Compound & Space group & Case & Theory & Remark & E_f [eV] \\
\hline
Pd5Au & C2/m & neutral Pd vacancy (site 3 of 3), 36-atom cell, Au-rich & PBEsol & - & 1.3 \\
tetragonal Sc3BC3 & P4/mmm, #123 & point defect v_Sc (q = 0) (6-fold site), 28-atom simulation cell, with respect to the elemental phases & PET-OMat-S (machine-learned potential) & - & 7.4 \\
monoclinic BaLaAgS3 & P21/m, #11 & point defect v_S (q = 0) (6-fold site), 24-atom simulation cell, with respect to the elemental phases & r2SCAN & - & 3.7 \\
YCuSi & P-6m2 & neutral Cu-on-Y antisite, 36-atom cell, from the pure elements & vdW-DF-cx & doubtful: it includes the strain energy of another functional's geometry & 4.1 \\